DFT results

Formula & System & Method & Remark & Result \\
\hline
(101) surface of α-cristobalite SiO$_2$ with a single-silanol density of 4.9 nm⁻² & etch step (*NH)(*O)2SiF + HF(g) + NH3(g) → (*NH)(*O)SiF2 + *OH + NH3(g) (HF breaking the Si-O back bond, with NH3 as the proton's relay; NH in place of one of the site's O neighbours), 1.63 nm² cell & transition-state theory on r2SCAN+rVV10 & this method missed its lab check on barriers; a barrierless path may exist; a proton is already shared or passed in the adsorbed state; the products lie above the transition state; the saddle may be that of another motion & log10 of the elementary-step rate constant in s⁻¹ from the adsorbed state at T = 250 °C 2.0; log10 of the elementary-step rate constant in s⁻¹ from the adsorbed state at T = 600 °C 6.7 \\
H-covered AlN(0001) & reaction InCH3(g) + H* → InH(CH3)* (insertion in a surface bond) at a surface Al atom, H on three top atoms in four, 1.00 nm² cell & transition-state theory on HSE06-D3(BJ)//r2SCAN+rVV10 & not checked against measurements; a lower path may exist & log10 k$_{ads}$→TS (k in s⁻¹) at 1100 °C 6.5; log10 k$_{ads}$→TS (k in s⁻¹) at 1350 °C 7.5; log10 k$_{ads}$→TS (k in s⁻¹) at 1600 °C 8.3 \\
hydrogen-covered GaN(000$\bar{1}$) & reaction B(C2H5)3(g) + H* → B(C2H5)2* + C2H6(g) (exchange with a surface group; the molecule's C atom bonds to the surface group's H atom, and the rest of the molecule stays on the surface) at a surface N atom, H on three top atoms in four, 1.05 nm² cell & transition-state theory on HSE06-D3(BJ)//r2SCAN+rVV10 & not checked against measurements & log10 k$_{ads}$→TS (k in s⁻¹) at 700 °C 1.6; log10 k$_{ads}$→TS (k in s⁻¹) at 900 °C 3.5; log10 k$_{ads}$→TS (k in s⁻¹) at 1100 °C 4.8 \\
Si(100)-2×1 slab with the dangling bond of every dimer atom saturated by one H & reaction Si-H* + PO(OMe)3 → Si-PO(OMe)2* + MeOH (ligand exchange on a hydrogen-ended surface), 1.18 nm² cell & transition-state theory on r2SCAN+rVV10 & not checked against measurements & log10 surface reaction rate constant (s⁻¹, from the adsorbed state, 100 °C) -24.7; log10 surface reaction rate constant (s⁻¹, from the adsorbed state, 200 °C) -16.8; log10 surface reaction rate constant (s⁻¹, from the adsorbed state, 300 °C) -11.6; log10 surface reaction rate constant (s⁻¹, from the adsorbed state, 400 °C) -8.0 \\
α-Al$_2$O$_3$(0001), hydroxylated, 15.3 bridging OH groups/nm² & reaction O-SiMe3* + [AlMe2(OiPr)]2 → O-Al2Me3(OiPr)2* + SiMe4 (inhibitor's displacement; following O-H* + SiMe3(NMe2) → O-SiMe3* + HNMe2; the grafted Si is bonded to one O of the surface), 1.37 nm² cell & transition-state theory on rev-vdW-DF2//r2SCAN+rVV10 & not checked against measurements & log10 k$_{ads}$→TS (k in s⁻¹) at 100 °C -37.5; log10 k$_{ads}$→TS (k in s⁻¹) at 200 °C -27.0; log10 k$_{ads}$→TS (k in s⁻¹) at 300 °C -20.1; log10 k$_{ads}$→TS (k in s⁻¹) at 400 °C -15.2 \\
otherwise hydrogen-covered germanium (001)-(2×1) surface & reaction Si2H5* + H* → SiH2* + SiH4(g) (elimination from an adsorbed fragment; the group's SiH3 leaves with the other site's H, and its Si atom bonds to that site) at neighbouring atoms of two dimers in one row (Ge-Si2H5 and Ge-H), 2.56 nm² cell & transition-state theory on RPBE//r2SCAN+rVV10 & not checked against measurements; a lower path may exist & log10(k/s⁻¹) at 300 °C -6.5; log10(k/s⁻¹) at 400 °C -3.4; log10(k/s⁻¹) at 500 °C -1.2 \\
(0001)-oriented beta-Si$_3$N$_4$ with surface concentrations of 6.0 NH$_2$/nm2 and 6.0 NH/nm2 & reaction N-InMe2* + N2H4 → N-InMe(NHNH2)* + CH4 (co-reactant's ligand exchange; following N-H* + InMe3 → N-InMe2* + CH4; the grafted In is bonded to one N and two NH2 of the surface), 1.50 nm² cell & transition-state theory on RPBE//r2SCAN+rVV10 & r2SCAN+rVV10 missed its lab check on barriers; other bonds change too & log10 surface reaction rate constant (s⁻¹, from the adsorbed state, 100 °C) -12.2; log10 surface reaction rate constant (s⁻¹, from the adsorbed state, 200 °C) -7.2; log10 surface reaction rate constant (s⁻¹, from the adsorbed state, 300 °C) -3.9; log10 surface reaction rate constant (s⁻¹, from the adsorbed state, 400 °C) -1.6 \\
hydroxylated monoclinic ZrO$_2$($\bar{1}$11), with 4.5 bridging OH per nm² & reaction O-H* + Ta(NMe2)5 → O-Ta(NMe2)4* + HNMe2 (first ligand exchange), 1.33 nm² cell & transition-state theory on r2SCAN+rVV10 & this method missed its lab check on barriers & log10 surface reaction rate constant (s⁻¹, from the adsorbed state, 100 °C) 10.6; log10 surface reaction rate constant (s⁻¹, from the adsorbed state, 200 °C) 11.0; log10 surface reaction rate constant (s⁻¹, from the adsorbed state, 300 °C) 11.3; log10 surface reaction rate constant (s⁻¹, from the adsorbed state, 400 °C) 11.5 \\
hydroxylated monoclinic HfO$_2$(001), with 7.6 bridging OH per nm² & reaction O-H* + O-AlMe(OiPr)* → (O)2Al(OiPr)* + CH4 (later ligand exchange; following O-H* + AlMe2(OiPr) → O-AlMe(OiPr)* + CH4; the grafted Al is bonded to two O and one OH of the surface), 1.06 nm² cell & transition-state theory on RPBE//r2SCAN+rVV10 & r2SCAN+rVV10 missed its lab check on barriers & log10 of the barrier-crossing rate constant (k in s⁻¹) at 100 °C 0.8; log10 of the barrier-crossing rate constant (k in s⁻¹) at 200 °C 3.4; log10 of the barrier-crossing rate constant (k in s⁻¹) at 300 °C 5.1; log10 of the barrier-crossing rate constant (k in s⁻¹) at 400 °C 6.3 \\
amorphous InGaZnO$_4$ with 6.9 × 10¹⁴ OH groups/cm² & reaction O-H* + O-TaCl4* → (O)2TaCl3* + HCl (later ligand exchange; following O-H* + TaCl5 → O-TaCl4* + HCl; the grafted Ta is bonded to one O and one OH of the surface), 1.16 nm² cell & transition-state theory on HSE06-D3(BJ)//r2SCAN+rVV10 & r2SCAN+rVV10 missed its lab check on barriers; a lower path may exist; one patch of a glass that a learned potential made; the products lie above the transition state & log10 of the barrier-crossing rate constant (k in s⁻¹) at 100 °C 4.2; log10 of the barrier-crossing rate constant (k in s⁻¹) at 200 °C 6.1; log10 of the barrier-crossing rate constant (k in s⁻¹) at 300 °C 7.4; log10 of the barrier-crossing rate constant (k in s⁻¹) at 400 °C 8.3 \\
otherwise clean GaP(110) & reaction CH3* + H* → CH4(g) (recombinative desorption) at two bonded surface atoms (Ga-CH3 and P-H), 1.25 nm² cell & transition-state theory on rev-vdW-DF2//r2SCAN+rVV10 & r2SCAN+rVV10 missed its lab check on barriers; a higher saddle may lie on the way & log10 of the barrier-crossing rate constant (k in s⁻¹) at 400 °C 0.2; log10 of the barrier-crossing rate constant (k in s⁻¹) at 550 °C 2.5; log10 of the barrier-crossing rate constant (k in s⁻¹) at 700 °C 4.0 \\